Mg at the Si position in 4H-SiC (4H polytype, charge +1, spin 3/2, on the quasi-cubic site of Si, about C3v symmetry, nucleus: C with 4 Si at 1.90 to 1.92 Å, 3.15 Å from the atom with the most spin) was studied in r2SCAN on HSE06 geometries, where its N↑ − N↓ in the atom's Voronoi cell equals 0.065 electrons.
The Ge-vacancy pair (Ge_Si–Va_O) in α-quartz SiO2 (charge -1, spin 1/2, about C1 symmetry, nucleus: Si with 4 O at 1.57 to 1.63 Å, 3.27 Å from the atom with the most spin) was studied in DD-PBE0 on HSE06 geometries (remark: a lower, rearranged state exists), where its N↑ − N↓ in the atom's Voronoi cell equals 0.010 electrons.
Interstitial H next to interstitial N in wurtzite AlN (P63mc) (charge -1, spin 1/2, about Cs symmetry, nucleus: Al with 4 N at 1.76 to 1.92 Å, 1.76 Å from the atom with the most spin) was studied in PBEsol on HSE06 geometries (remark: this charge is never the stable one), where its N↑ − N↓ in the atom's Voronoi cell equals 0.002 electrons.
Within DD-PBE0 on HSE06 geometries, a Cu substitutional in Si (charge -2, spin 1/2, about Cs symmetry, nucleus: Si with 4 Si at 2.36 to 2.37 Å, 5.72 Å from the atom with the most spin, mean of 2 alike) is found to have a N↑ − N↓ in the atom's Voronoi cell of 0.037 electrons.
Within r2SCAN on HSE06 geometries, a vacancy of O next to a vacancy of O in hexagonal La2O3 (P-3m1) (charge -2, spin 1, on the O site with 6 La at a mean 2.73 Å and the O site with 4 La at a mean 2.39 Å, about Cs symmetry, nucleus: La with 6 O at 2.41 to 3.05 Å, with the most spin) is found to have a N↑ − N↓ in the atom's Voronoi cell of 0.520 electrons.
The B-H pair (B_Si–H_i) in orthorhombic N2 O1 Si2 (Cmc21, no. 36) (charge -1, spin 1/2, about C1 symmetry, nucleus: Si with 1 O at 1.63 Å and 3 N at 1.72 to 1.73 Å, 2.84 Å from the atom with the most spin) was studied in HSE06 (remark: this charge is never the stable one), where its N↑ − N↓ in the atom's Voronoi cell equals -0.001 electrons and its l = 1 component of the spin population in the atom's PAW sphere equals -0.001 electrons.
Ge on Hf's site in HfZrO4 (Pc) (polar orthorhombic phase, Hf and Zr in alternate (001) planes, charge +1, spin 1/2, about C1 symmetry, nucleus: Hf with 7 O at 2.01 to 2.60 Å, 2.6 Å from the atom with the most spin) was studied in PBEsol on HSE06 geometries, where its N↑ − N↓ in the atom's Voronoi cell equals -0.003 electrons.
Within DD-PBE0 on HSE06 geometries, interstitial Au in β-Si3N4 (P63/m) (charge 0, spin 1/2, about C3h symmetry, nucleus: Au with 9 N at 2.54 to 2.88 Å and 3 Si at 2.70 Å, part of the defect and with the most spin) is found to have a N↑ − N↓ in the atom's Voronoi cell of 0.445 electrons.
Within DD-PBE0 on HSE06 geometries, interstitial Mo in monoclinic HfO2 (P21/c) (charge -3, spin 1/2, about C1 symmetry, nucleus: Hf with 7 O at 2.10 to 2.28 Å and 1 Mo at 2.55 Å, 2.55 Å from the atom with the most spin) (remark: this charge is never the stable one) is found to have a N↑ − N↓ in the atom's Voronoi cell of 0.173 electrons.
An Al substitutional in cubic diamond (C) (charge 0, spin 1/2, about C3v symmetry, nucleus: C with 3 C at 1.49 to 1.50 Å and 1 Al at 1.84 Å, with the most spin) was studied in r2SCAN on HSE06 geometries, where its N↑ − N↓ in the atom's Voronoi cell equals 0.268 electrons.
Within HSE06, a vacancy of In in zinc-blende InP (F-43m) (charge -2, spin 1/2, about C3v symmetry, nucleus: P with 3 In at 2.51 to 2.53 Å, 4.0 Å from the atom with the most spin, mean of 3 alike) is found to have a N↑ − N↓ in the atom's Voronoi cell of 0.017 electrons, a s contribution to the site's PAW-sphere spin magnetisation of 0.002 electrons and a l = 1 component of the spin population in the atom's PAW sphere of 0.008 electrons.
Si on Al's site next to a vacancy of Al in α-Al2O3 (R-3c) (charge +1, spin 3/2, about C3 symmetry, nucleus: Si with 6 O at 1.77 to 1.87 Å, part of the defect, 3.8 Å from the atom with the most spin) was studied in HSE06 (remark: the ground state is unsure), where its N↑ − N↓ in the atom's Voronoi cell equals 0.000 electrons.
Within PBEsol on HSE06 geometries, a vacant Ga site in gallium arsenide GaAs (charge 0, spin 3/2, about C3v symmetry, nucleus: As with 3 Ga at 2.45 to 2.46 Å, 3.85 Å from the atom with the most spin, mean of 3 alike) (remark: not a gapped ground state in this method) is found to have a N↑ − N↓ in the atom's Voronoi cell of 0.294 electrons.
A vacant O site in rutile (TiO2) (charge 0, spin 1, about C1 symmetry, nucleus: Ti with 6 O at 1.98 to 2.05 Å, 5.45 Å from the atom with the most spin) was studied in HSE06, where its N↑ − N↓ in the atom's Voronoi cell equals 0.692 electrons, its s contribution to the site's PAW-sphere spin magnetisation equals 0.006 electrons, its l = 1 component of the spin population in the atom's PAW sphere equals 0.006 electrons and its d-orbital spin population in the atom's PAW sphere equals 0.676 electrons.
Interstitial Zr in monoclinic ZrO2 (P21/c, no. 14) (charge -1, spin 1/2, about C1 symmetry, nucleus: Zr with 7 O at 2.10 to 2.36 Å and 1 Zr at 2.63 Å, 5.11 Å from the atom with the most spin) was studied in r2SCAN on HSE06 geometries, where its N↑ − N↓ in the atom's Voronoi cell equals 0.119 electrons.
Within r2SCAN on HSE06 geometries, the Zn-H pair (Zn_In–H_i) in bixbyite In2O3 (Ia-3, no. 206) (charge +1, spin 1/2, on the In site with 6 O at a mean 2.19 Å, about C1 symmetry, nucleus: In with 6 O at 2.13 to 2.29 Å, 4.79 Å from the atom with the most spin) is found to have a N↑ − N↓ in the atom's Voronoi cell of 0.000 electrons.
The vacancy-vacancy pair (Va_Ge–Va_Si) in zinc-blende Si0.5Ge0.5 (an ordered alloy, charge -2, spin 1, about Cs symmetry, nucleus: Ge with 3 Si at 2.41 to 2.42 Å, with the most spin, mean of 2 alike) was studied in PBEsol on HSE06 geometries (remark: not a gapped ground state in this method), where its N↑ − N↓ in the atom's Voronoi cell equals 0.215 electrons.